Calculations on a surface W atom (bonded to 10 W, and to Cl of the adsorbate; level with the adsorbate-free surface's top heavy atom; one of 3 alike) beside reacted TaCl5 (split into Cl4Ta (on W) and Cl (on W)) on clean W(110) (adsorbed at an areal density of 0.88/nm²) with RPBE ΔSCF on r2SCAN+rVV10 geometries (remark: its lab check passed, but had no case like this; other products may be lower) yield a W 4f7/2 binding energy (referenced to the Fermi level, calibrated to one measured line) of 31.23 eV and a W 4f7/2 binding energy shift relative to the substrate peak of -0.16 eV.